Calculated properties

- beta-PbF2 (111), reaction PbH2* → Pb vacancy + PbH2(g) at a top Pb atom (originally bonded to 7 F), 1.35 nm² cell: r²SCAN+rVV10 (remark: not checked against measurements; a state may be metastable; may include a rearrangement of the surface; the vacancy's form may be peculiar to r2SCAN+rVV10) desorption energy (E_des) of the etch product 1.77 eV
- rhodium thermal ALD on Rh(211), metal precursor [RhCl(CO)2]2, co-reactant HCOOH, doses: 10 Pa for 2 s then 100 Pa for 10 s, with 5 s purges: a mean-field microkinetic model on optB88-vdW//rev-vdW-DF2 (worse than guessing on published processes) (remark: this model missed its lab check; every site acts as a step edge in the model; the model has no sink for the precursor's carbon, so any that stays limits growth; no sign that the precursor is stable; near this end, growth that counts as self-limited may still rise with the dose) maximum ALD window temperature in a 50–400 °C scan 225 °C
- CH3O overlayer on Ir(100), 1.19 nm² cell: RPBE//rev-vdW-DF2 adsorbate formation energy, averaged over all adsorbates at 8.4/nm², with respect to CH4(g), H2O(g) and H2(g) 1.91 eV, adsorbate formation energy, averaged over all adsorbates at 10.1/nm², with respect to CH4(g), H2O(g) and H2(g) 2.24 eV
- fluorinated α-Al2O3(0001) with 15.3×10¹⁴ F/cm², ligand transfer F* + Al(C2H5)3 → C2H5* + AlF(C2H5)2, which hands C2H5 to a top Al atom (originally bonded to 3 O and 3 F), 1.37 nm² cell: r²SCAN+rVV10 (remark: this method missed its lab check on barriers; a surface atom is also pulled from its site) E_a from the adsorbed state 1.49 eV, relative energy of the transition state, with the separated reactants as zero 0.93 eV, backward barrier from the adsorbed product state 0.65 eV